| Formula | System | Method | Remark | Result |
|---|---|---|---|---|
| originally bare GaN(10-10) in which 1.0 N per nm² were replaced by 3 F apiece | reaction N(surface) + 3/2 F2(g) → 3 F(surface) + 1/2 N2(g), 0.99 nm² cell | HSE06//r2SCAN+rVV10 | not checked against measurements | average reaction energy from zero to this coverage -11.60 eV |
| bare buckled-dimer Ge(100), p(2×2) cell, following nitrogen adsorption to 6.3 × 10¹⁴ cm⁻² | reaction 1/2 N2(g) → N(surface), 1.28 nm² cell | rev-vdW-DF2//r2SCAN+rVV10 | r2SCAN+rVV10 missed its lab check on metals; a rebuilt layer, which a real surface needn't reach | average reaction energy from zero to this coverage 0.20 eV; mean energy change of the reaction on going from 3.1 nm⁻² to this coverage 0.26 eV |